Calculated properties

PET-OMat-S (machine-learned potential) run on monoclinic Fe2 Ta2 Ti1 V1 [#12] finished: elastic Debye temperature θ_D = 349.0 K
hybrid DFT (HSE06) run on monoclinic Ge1 Sc1 [#11] finished: elastic Debye temperature θ_D = 440.9 K
DFT (r2SCAN) run on monoclinic Ag1 Ca1 La1 Pd1 [#6] finished: elastic Debye temperature θ_D = 195.8 K
DFT (r2SCAN) run on monoclinic Ge1 Si1 Ti1 [#6] finished: elastic Debye temperature θ_D = 561.9 K
DFT (r2SCAN) run on monoclinic Cs1 F2 H4 K5 [#12] finished: elastic Debye temperature θ_D = 268.7 K
EAM (force field) run on orthorhombic Ag3 Pt5 Ta1 [#44] finished: elastic Debye temperature θ_D = 209.7 K
DFT-PBEsol run on orthorhombic Rh3 V2 [#71] finished: elastic Debye temperature θ_D = 439.3 K
hybrid DFT (HSE06) run on tetragonal Ge2 Ni2 Ti1 Zr1 [#115] finished: elastic Debye temperature θ_D = 475.5 K
DFT-PBEsol run on orthorhombic C1 Ca2 Ga1 Ni2 [#71] finished: elastic Debye temperature θ_D = 377.4 K
DFT-PBEsol run on rhombohedral O1 Si1 Y1 [#166] finished: elastic Debye temperature θ_D = 512.8 K
DFT (r2SCAN) run on monoclinic Ir5 Zr1 [#10] finished: elastic Debye temperature θ_D = 404.1 K
DFT-PBEsol run on monoclinic Ga1 In4 P1 Sb4 [#8] finished: elastic Debye temperature θ_D = 219.5 K
SevenNet-l3i5 (machine-learned potential) run on Ag3Pd3Cd2 [Fmmm] finished: elastic Debye temperature θ_D = 218.2 K
PET-MAD-S 1.6 (machine-learned potential) run on orthorhombic In2 N1 Zn1 [#63] finished: elastic Debye temperature θ_D = 209.7 K
DFT (r2SCAN) run on Bi6Sb4SeS [C2/m] finished: elastic Debye temperature θ_D = 148.4 K
MACE-MPA-0 (machine-learned potential) run on monoclinic In1 Lu2 N5 Sc2 [#5] finished: elastic Debye temperature θ_D = 581.0 K
DFT-PBEsol run on monoclinic Cd3 S3 Te1 Zn1 [#8] finished: elastic Debye temperature θ_D = 214.1 K
DFT (r2SCAN) run on tetragonal Al2 Rh1 Ru1 [#123] finished: elastic Debye temperature θ_D = 550.3 K
MACE-MPA-0 (machine-learned potential) run on orthorhombic Ge2 Hf1 Ta1 V2 [#63] finished: elastic Debye temperature θ_D = 345.3 K
Stillinger-Weber (force field) run on monoclinic Se2 Te3 Zn5 [#5] finished: elastic Debye temperature θ_D = 260.9 K
DFT-PBEsol run on monoclinic Bi3 Ca2 [#12] finished: elastic Debye temperature θ_D = 138.1 K
hybrid DFT (HSE06) run on tetragonal La1 O8 Sc1 V2 [#119] finished: elastic Debye temperature θ_D = 450.2 K
DFT-PBEsol run on cubic Mo4 Nb1 Ta3 [#229] (remark: doubtful) finished: elastic Debye temperature θ_D = 355.9 K
PET-OMat-S (machine-learned potential) run on monoclinic In2 P1 Sb1 [#8] finished: elastic Debye temperature θ_D = 228.9 K